First-principles data

r²SCAN+rVV10 run on NaCuMgTe2 (P3m1) finished: total magnetic moment per atom = 0.00 μ_B/atom
DFT-r2SCAN run on Hg2Nb4O5 (P4/mmm) finished: total magnetic moment per atom = 0.00 μ_B/atom
DFT-r2SCAN run on Sc2ZrB4H2 (R-3m) finished: total magnetic moment per atom = 0.00 μ_B/atom
r²SCAN+rVV10 run on Tl₂ICl (P4/mmm) finished: total magnetic moment per atom = 0.00 μ_B/atom
DFT-r2SCAN run on Li₃Al₂Nb₃O₁₂ (R-3) finished: total magnetic moment per atom = 0.00 μ_B/atom
DFT-r2SCAN run on YPd₂Be₃ (P6/mmm) finished: total magnetic moment per atom = 0.00 μ_B/atom
DFT-r2SCAN run on Cd₂OBr₂ (I-4m2) finished: total magnetic moment per atom = 0.00 μ_B/atom
DFT-r2SCAN run on KCrH3 (Pm-3m) finished: total magnetic moment per atom = 0.80 μ_B/atom